With r²SCAN+rVV10, we obtain for a surface Ru atom (bonded to 9 Ru, and to C of the adsorbate; level with the adsorbate-free surface's top heavy atom) beside the adsorbed product of the step Ru(EtCp)2 → Ru(EtCp)* + EtCp* on clean (0001) surface of ruthenium (adsorbed at a surface density of 0.99 × 10¹⁴ per cm²) (remark: the product may have lower forms) a min. Ru-Ru bond distance of 2.57 Å, a longest Ru–Ru bond of 2.75 Å and a surface–adsorbate Ru–C bond length of 2.16 Å.